Simulation summary

| compound | space group | theory | remark | E_mix (ref. Ca2CuO3 and Ca2CuS3, both Immm) [meV/atom] |
|---|---|---|---|---|
| Ca4Cu2S3O3 | C2 | MACE-MPA-0 (machine-learned potential) | doubtful: the cell and its end members may not have kept one structure | 72.06 |